Calculated properties

With HSE06, we obtain for $\mathrm{Ru_{Si}}$ in 4H-carborundum in P6$_{3}$mc, No. 186 (4H polytype, charge -1, spin 1/2, on the hexagonal site of Si, about Cs symmetry, nucleus: C with 3 Si at 1.83 Å and 1 Ru at 2.07 Å, 2.07 Å from the atom with the most spin) a smallest-magnitude principal value of the ¹³C hyperfine tensor of 9.81 MHz, an A(¹³C) principal value (second largest in magnitude) of 9.92 MHz, a ¹³C hyperfine principal value A$_{zz}$ (largest in magnitude) of 28.8 MHz and a part of the ¹³C hyperfine constant a$_{iso}$ due to core-electron spin polarization of -5.83 MHz. With r²SCAN, we obtain for Cu (fcc) sigma-7 (321)[$\bar{1}$11] symmetric tilt grain boundary with Zr solute (lowest-energy site, one solute atom per 0.96 nm²) a nearest Cu neighbor distance of the Zr solute of 2.62 angstrom, a Bader charge of the Zr solute of 1.62 e and a Voronoi volume of the Zr solute of 14.8 Å^3. Calculations on gaseous SiF3Br (name: bromotrifluorosilane) with binary-encounter-Bethe (BEB) theory on G0W0 levels//ωB97X-D3(BJ) (remark: this method missed its lab check) yield a maximum of the total ionization cross section σ$_{ion}$(E) for electron collisions of 9.05 Å². With transition-state theory on HSE06-D3(BJ)//r2SCAN+rVV10, we obtain for the etch step NF3(g) → 2 F (each on 1 Ti) + NF (on 1 O), with the surface's Ti-O parted (NF3 breaking its N-F bond) on bare rutile-phase TiO$_{2}$(110) slab (A = 1.15 nm² per surface cell) (remark: not checked against measurements; sensitive to the slab's thickness) a log10 of the reaction rate per free site (s⁻¹) from the gas at 1 Torr and 25 °C of -9.5, a log10 of the reaction rate per free site (s⁻¹) from the gas at 1 Torr and 250 °C of -4.7, a log10 of the reaction rate per free site (s⁻¹) from the gas at 1 Torr and 600 °C of -1.9, a common logarithm of the elementary-step rate constant in s⁻¹ at 25 °C, referenced to the adsorbed state of -4.1, a common logarithm of the elementary-step rate constant in s⁻¹ at 250 °C, referenced to the adsorbed state of 3.0 and a common logarithm of the elementary-step rate constant in s⁻¹ at 600 °C, referenced to the adsorbed state of 6.9.